* Hf3TiCN3 (No. 25): r2SCAN-L (remark: doubtful: the k-mesh, or the interpolation on it, may be too coarse) electronic DOS in a window of about ±0.2 eV centered on the Fermi energy 0.333 states/eV per atom
* Ti4ZnC2S (P-6m2): DFT-PBEsol lowest zone-center optical phonon frequency (negative if imaginary) 102.0 cm-1, basal-plane ρe-ph at 300 K 25.23 μΩ cm, c-axis resistivity due to electron-phonon scattering at 300 K 150.6 μΩ cm, electron-phonon mass enhancement parameter λ 0.399, 300 K electron mean free path 6.742 nm
* HfZrS3Se (Pm), +2% uniaxial strain along [001]: HSE06+D3 calculated smallest direct gap 1.707 eV, E_strain 3.683 meV per atom, stress along the uniaxial loading direction (positive for tension) 2.490 GPa
* Ca2Ni (No. 140): DFT (LDA) calculated energy band gap 0.00 eV
* FeRhPt4 (No. 38): DFT-PBEsol theoretical density 18.08 g/cm³, average distance from each atom to its closest neighbor 2.706 Å, lattice parameter a 4.462 Å, b-axis lattice constant 8.193 Å, cell length c 4.719 Å, ⟨d⟩ from the Pt site to its 12 NNs 2.731 Å
* CsCuTe (No. 194): BEEF-vdW incompressibility 24 GPa
* SrTiPt (No. 129): DFT-PBEsol basal-plane ρλ 11.13 10⁻¹⁶ Ω m², Poisson's ratio (Hill) 0.299, longitudinal wave speed cL in a polycrystal 3.466 km/s, transverse acoustic velocity vT in polycrystalline form 1.854 km/s, Debye temperature from elastic constants 213.3 K
* CrW2CN2 (No. 5), at 5 GPa: DFT (LDA) electronic DOS in a window of about ±0.2 eV centered on the Fermi energy 0.605 states/eV per atom, largest single-site spin moment (m_max) 0.024 μB
* BaZnAsI (No. 166): r2SCAN+D3(BJ) ΔEf -1.27 eV per atom
* Ca2SbI (No. 166): DFT-PBEsol volume 33.3 A^3/atom
* Hf3TiCN2 (No. 107): SG4 volume 12.7 A^3/atom
* Si6GeCSn4 (No. 5): HSE12 volume 22.4 A^3/atom